Calculated properties

[PBEsol+DMFT] rhombohedral cesium nickel trifluoride (#160): largest lasting moment of a d shell in the paramagnet = 1.936 μB, largest instantaneous moment of a d shell = 1.952 μB
[r2SCAN] cubic ZnAgCr₄Se₈ (#216): volume = 21.3 Å³ per atom
[r2SCAN] orthorhombic ZnCaSrAs₂ (#36), antimony substitutional on arsenic (Sb_As) (6-fold site), 1-in-12 replacement: lattice constant a = 4.300 Å, lattice constant b = 16.81 Å, lattice constant c = 7.037 Å, mean distance from the doped site to its 2 nearest neighbours = 2.673 Å, change in volume per atom = 1.359 %
[r2SCAN+SOC] tetragonal Pd₅La₂Ge₂ (#123), neutral lanthanum vacancy (V_La) (12-fold site), 36-atom supercell, referenced to the pure elements (remark: doubtful: it includes the strain energy of another functional's geometry): defect formation energy = 4.21 eV
[HSE06] IrRhZnSn (F-43m), (110) surface, 8.8 Å film: theoretical band gap = 0.00 eV
[HSE06] orthorhombic SnGaAg₂Sr (#44), neutral silver-on-gallium antisite defect (Ag_Ga), 25 atoms/cell: density of states within about 0.4 eV of the Fermi level = 0.349 states/eV per atom
[PBEsol] monoclinic Mg₄Ca₃Ge₄ (#12), antimony substitutional on germanium (Sb_Ge) (6-fold site), 1-in-12 replacement: density of states within about 0.4 eV of the Fermi level = 0.201 states/eV per atom
[r2SCAN] cubic Zn₂Si (#225): volume = 16.6 Å³ per atom